{"compound": "SrNbO3", "space_group": "R-3c", "method": "LDA", "density of states N(E) averaged over approximately EF ± 0.2 eV [states/eV per atom]": 0.264}
{"compound": "Zn5Pd6Fe (100) surface", "space_group": "C2/m, #12", "system": "6.5 Å thick", "method": "optB88-vdW", "density of states N(E) averaged over approximately EF ± 0.2 eV [states/eV per atom]": 0.458, "spin polarization near the Fermi level [%]": -34.39, "largest local magnetic moment (spin contribution) [μ_B]": 3.175}
{"compound": "RhCaSi (100) surface", "space_group": "P4/nmm, #129", "system": "10.2 Å thick", "method": "GGA-PBEsol", "density of states N(E) averaged over approximately EF ± 0.2 eV [states/eV per atom]": 0.608}
{"compound": "L21 AlFe2Ti (110) surface", "system": "8.1 Å thick", "method": "GGA-PBEsol", "density of states N(E) averaged over approximately EF ± 0.2 eV [states/eV per atom]": 0.974, "spin polarization near the Fermi level [%]": -46.80, "largest local magnetic moment (spin contribution) [μ_B]": 1.598}